{"compound": "GaAl7N8", "space_group": "No. 8", "system": "Bi substitutional on Al, an ordered alloy, on the 4b site with 4 N neighbours at a mean 1.89 Å", "method": "DFT-HSE06", "highest stable charge [e]": 2, "lowest stable charge [e]": -2}
{"compound": "a Ga dangling bond (backed by three N) near the interface of SiO2 on the polar faces of GaN", "system": "0.7 Å into the GaN from interface 1, the Ga face, (0001), of GaN against SiO2, total charge 0, reaction: Ga• + HCl → Ga-Cl + H", "method": "r2SCAN+rVV10", "remark": "one path at one site in one model; the released atom ends up bonded, not free; an end point may not be fully relaxed; the path dips below its start; not checked against measurements", "reaction energy (final less initial state) [eV]": 0.50}
{"compound": "Mo(110) slab with a p(2×1) array of O adatoms in threefold-coordinated hollows (½ monolayer)", "system": "C atom (bonded to 2 H and 2 C; one of 2 alike) of intact adsorbed tricarbonyl(1,3-cyclohexadiene)ruthenium, coverage 0.89 per nm²", "method": "r2SCAN ΔSCF on r2SCAN+rVV10 geometries", "remark": "its lab check passed, but had no case like this; a bond of the surface opens; the hole is probably overscreened in this small cell; a charge-transfer final state, so the main line may lie higher", "core-level C 1s binding energy (from the Fermi level, calibrated to one measured line) [eV]": 285.12}
{"compound": "monoclinic zirconium dioxide", "space_group": "No. 14", "system": "Si substitutional on Zr adjacent to a Sr substitutional on Zr, charge -1, spin 1/2, about C1 symmetry, nucleus: O with 1 Si at 1.69 Å, 1 Zr at 2.18 Å and 1 Sr at 2.56 Å, 2.11 Å from the atom with the most spin", "method": "DFT-HSE06", "remark": "this charge is never the stable one", "isotropic ¹⁷O hyperfine coupling a [MHz]": -85.1, "axial ¹⁷O hyperfine coupling b (A∥ = a + 2b) [MHz]": -50.1, "quadrupole coupling eQVzz/h of ¹⁷O [MHz]": 5.54, "field-gradient asymmetry η": 0.16, "net spin on the atom (in its Voronoi cell) [electrons]": 0.297, "net s spin on the atom (in its PAW sphere) [electrons]": 0.012}